Calculated properties

- CrI2 (space group Cmc21): HSE06 net magnetization 1.33 Bohr magnetons per atom